Simulation summary

When Ta3W3Mo2 [Immm] is calculated with DFT (PBEsol), the V/N is 16.2 A^3/atom. We ran r2SCAN+rVV10 on Ni substituting for Pd (site 2 of 4) in Pd9Cu2Bi [P4/mmm] (1 in 18) and found that its density of states within about 0.4 eV of the Fermi energy is 0.715 states/eV per atom, its spin polarization ratio near the Fermi energy is -9.32 %, its total spin moment per cell is 2.466 μ_B and its highest spin magnetic moment among all atomic sites is 1.174 μ_B. When BiIn4 [C2/m, no. 12] is calculated with DFT (PBEsol), the a is 9.999 Å, the unit cell dimension b is 4.678 Å, the lattice constant c is 7.240 Å, the D_calc is 8.219 g/cm^3, the mean distance to the closest neighbouring atom is 3.197 Å and the interaxial angle β in the conventional cell is 127.1 °. When a (100)-oriented ordered PbSe0.75Te0.25 surface [Imm2, no. 44] (slab thickness = 9.3 Å) is calculated with DFT-LDA, the ionisation energy is 4.68 eV. When Pt2Fe [I4_1/amd, no. 141] is calculated with DFT-LDA, the magnetization M is 1.19 μB/atom. When Hf5TaAg2 [P-4m2] is calculated with r2SCAN+SOC, the density of states within about 0.4 eV of the Fermi energy is 0.866 states/eV per atom. We ran DFT (PBEsol) on a (100)-oriented SrRbCl2Br surface [P4/mbm, no. 127] (slab thickness = 11.4 Å) and found that its E_vac − E_CBM is 2.26 eV. We ran HSE06 hybrid DFT on In substituting for Bi in BiZr2As [P6_3/mmc, no. 194] (substituted fraction x = 1/8) and found that its density of states within about 0.4 eV of the Fermi energy is 0.365 states/eV per atom. When Pd3Sr2AsP2 [Immm, no. 71] is calculated with r2SCAN meta-GGA, the a is 4.238 Å, the unit cell dimension b is 4.289 Å and the lattice constant c is 34.79 Å. We ran r2SCAN meta-GGA on AlIn3P2As2 [Cmm2, no. 35] and found that its a is 8.315 Å, its unit cell dimension b is 8.345 Å, its lattice constant c is 5.894 Å, its D_calc is 4.736 g/cm^3, its mean distance to the closest neighbouring atom is 2.481 Å and its mean separation ⟨d⟩ between arsenic and its 4 closest neighbors is 2.581 Å. When MoTa3 [Immm, no. 71] is calculated with PET-OMat-S (machine-learned potential), the E_form is -0.10 eV/atom. When the (10-10) surface of TeO3 [R-3c] (5.7 Å film) is calculated with HSE06 hybrid DFT, the surface energy σ is 1.25 J/m2. We ran r2SCAN meta-GGA on a neutral Mg-on-Sc antisite defect in SnSc2Mg [P4/mmm, no. 123] (32-site supercell) and found that its density of states within about 0.4 eV of the Fermi energy is 0.851 states/eV per atom. We ran DFT (PBEsol) on a neutral Co vacancy in SnCoTi [P6_3/mmc, no. 194] (supercell size: 36 atoms, reference: pure elements) and found that its defect formation enthalpy ΔHf is 0.37 eV. When the (100) surface of GaAl2N3 [I-4m2] (6.3 Å film) is calculated with SevenNet-l3i5 (machine-learned potential), the surface energy σ is 2.03 J/m2. When the (001) face of Ni2B (dinickel boride) [Pnma, no. 62] (slab thickness = 6.2 Å) is calculated with DFT-LDA (remark: doubtful: it includes the strain energy of another functional's geometry), the surface energy σ is 2.63 J/m2.